a Si vacancy with added 2 H near the interface of SiO2 on the polar faces of 4H-SiC, 0.7 Å into the 4H-SiC from interface 1, the Si face, (0001), of 4H-SiC against SiO2 by r2SCAN meta-GGA (remark: one site in one model; the same calculation in HSE06 missed its lab check) -> -1/-2 trap level above the valence band edge of 4H-SiC 1.49 eV